CoCuAl2 (space group Fm-3m) by GGA-PBEsol → elastic constant C44 120.0 GPa, Poisson's ratio (Hill average) 0.309, longitudinal speed of sound in a polycrystal 6.475 km/s, transverse speed of sound in a polycrystal 3.407 km/s, elastic Debye temperature 494.7 K